Relaxed structures from a DFT study of the gas-phase ligand exchange SiBr4 + AlI3 → SiBr3I + AlBrI2

They can include metastable forms and fragments. Learned potentials proposed many of the starting structures.

The products' complex (1 Al, 4 Br, 3 I and 1 Si atoms, singlet), relaxed in ωB97X-D3(BJ):
9
pbc="F F F"
Br -0.799 -0.304 -2.378
Si -1.609 -0.992 -0.495
Br -3.119 0.36 0.274
Br -2.419 -3.005 -0.676
Br 0.102 2.582 0.196
Al 1.73 1.07 0.563
I 2.867 1.11 2.738
I 3.051 0.342 -1.367
I 0.197 -1.163 1.144

The reactants' complex (1 Al, 4 Br, 3 I and 1 Si atoms, singlet), relaxed in ωB97X-D3(BJ):
9
pbc="F F F"
Br 0.324 2.72 -1.533
Si -1.045 1.09 -1.142
Br -3.105 1.739 -1.383
Br -0.627 -0.646 -2.354
Br -0.866 0.544 1.027
Al 1.122 -1.182 1.291
I 0.022 -3.263 0.614
I 1.378 -0.784 3.696
I 2.798 -0.218 -0.215
